Calculated properties

| crystal | method | remark | Zn–V pair migration energy along [11̄0] (Cu sites) [eV] | Zn–V pair migration energy along [114̄] (Cu sites) [eV] | Em(Zn_i) along [11̄0], interstitial or interstitialcy [eV] | Em(Zn_i) along [114̄], interstitial or interstitialcy [eV] |
|---|---|---|---|---|---|---|
| Zn grain boundary diffusion along the Σ9 (221)[11̄0] symmetric tilt boundary in fcc Cu | PBEsol | the same calculation in r2SCAN missed its lab check | 0.48 | 0.48 | 0.34 | 0.49 |